| Formula | Space group | Case | Theory | Result |
|---|---|---|---|---|
| BaPt3Ag2 | P6/mmm | - | MACE-MPA-0 (machine-learned potential) | elastic constant C44 36.93 GPa; Poisson's ratio (Hill average) 0.317; longitudinal speed of sound in a polycrystal 3.565 km/s; transverse speed of sound in a polycrystal 1.847 km/s; elastic Debye temperature 223.9 K |
| Cu$_4$RhNb | F$\bar{4}$3m | - | LDA | volume 12.2 Å³ per atom |
| AgRhTi | C2/c | - | r²SCAN+SOC | theoretical band gap 0.00 eV |
| PtLaI | P$\bar{3}$m1 | +0.75% biaxial strain in the (0001) plane | HSE06+D3 | volume 32.9 Å³ per atom |